HSE gives a pair made of Al replacing Zr and W replacing Hf in hafnium zirconium oxide HfZrO4 [Pc, #7] (polar orthorhombic phase, Hf and Zr in alternate (001) planes, charge 0, spin 1/2, about C1 symmetry, nucleus: O with 1 W at 1.91 Å, 1 Hf at 2.23 Å and 1 Zr at 2.23 Å, 1.91 Å from the atom with the most spin) an oxygen-17 hyperfine interaction tensor eigenvalue closest to zero of 5.05 MHz, an intermediate-magnitude principal value of the ¹⁷O hyperfine tensor of 9.39 MHz, a ¹⁷O principal hyperfine coupling constant (largest in magnitude) of -10.4 MHz and a core correction A1c to the ¹⁷O Fermi-contact hyperfine coupling of 1.55 MHz.